Computed values

isolated neutral Ta–Hg diatomic system, lowest state identified, spin-unrestricted SCF | scalar-relativistic PBE0 (remark: unlike r2SCAN's) | number of spin-up minus spin-down electrons with the atoms 2.6 Å apart 3